DFT results

| compound | case | method | remark | result |
|---|---|---|---|---|
| free-standing rutile (P42/mnm) GeO2(110) slab with 4 cation layers | 2×1 periodicity, peroxide formed by adding 1 O to each face per 36 Å² cell | r2SCAN+rVV10 | not checked against measurements; rough | triplet energy relative to the singlet 3.1 eV |
| In2O3 in the amorphous state | In atom (bonded to 5 O at 2.03 to 2.17 Å), defect-free quenched configuration #5 | LAK on r2SCAN geometries | such values missed their lab check, which had only other elements; a learned potential made the glass | nuclear quadrupole interaction constant C_Q(¹¹⁵In) 147 MHz |